Simulation summary

When CsCl-type FeSi is calculated with DFT (LDA) (remark: doubtful), the density of states within about 0.2 eV of the Fermi energy is 0.249 states/eV per atom.

When PtMoS4 in P2/m (at 1 GPa) is calculated with rev-vdW-DF2, the density of states within about 0.2 eV of the Fermi energy is 0.560 states/eV per atom.

When MgSiSb2 in P4/mmm is calculated with rev-vdW-DF2, the density of states within about 0.2 eV of the Fermi energy is 0.519 states/eV per atom.

When Sr2ZrVS6 in P-3m1 is calculated with optB86b-vdW, the density of states within about 0.2 eV of the Fermi energy is 0.371 states/eV per atom, the spin polarisation near the Fermi level is 51.18 % and the largest atomic spin magnetic moment is 0.489 μ_B.